{"formula": "cubic SnRhFeLi", "sg": "#216", "xc": "r2SCAN meta-GGA", "largest atomic magnetic moment [μ_B]": 3.35, "saturation magnetization [T]": 0.76, "absolute value of the spin polarization at EF [%]": 37, "ferromagnetic stabilization energy relative to the lowest competing magnetic order [meV per magnetic atom]": 34.1}